Calculated properties

PBE0-D3(BJ) run on gas-phase reaction Cu(nacnac)(PF3) → Cu(nacnac) + PF3, nacnac: N,N'-dimethyl-2,4-pentanediiminato finished: Cu-L bond length in the reactant (L = leaving ligand, bound through P) = 2.062 Å, total Wiberg-Mayer bond order to the leaving ligand = 0.64, compliance-based force constant of the bond that breaks = 200 N/m, Bader charge of the leaving ligand in the reactant = -0.02 e, unrelaxed electronic dissociation energy = 160 kJ mol⁻¹
PBE0-D3(BJ) run on the gas-phase reaction CuCp(PMe3) → CuCp + PMe3 finished: Cu-L bond length in the reactant (L = leaving ligand, bound through P) = 2.111 Å, total Wiberg-Mayer bond order to the leaving ligand = 0.62, compliance-based force constant of the bond that breaks = 190 N/m, Bader charge of the leaving ligand in the reactant = 0.22 e, unrelaxed electronic dissociation energy = 234 kJ mol⁻¹
PBE0-D3(BJ) run on gas-phase reaction Cu(nacnac)(PEt3) → Cu(nacnac) + PEt3, nacnac: N,N'-dimethyl-2,4-pentanediiminato finished: Cu-L bond length in the reactant (L = leaving ligand, bound through P) = 2.140 Å, total Wiberg-Mayer bond order to the leaving ligand = 0.50, compliance-based force constant of the bond that breaks = 160 N/m, Bader charge of the leaving ligand in the reactant = 0.16 e, unrelaxed electronic dissociation energy = 196 kJ mol⁻¹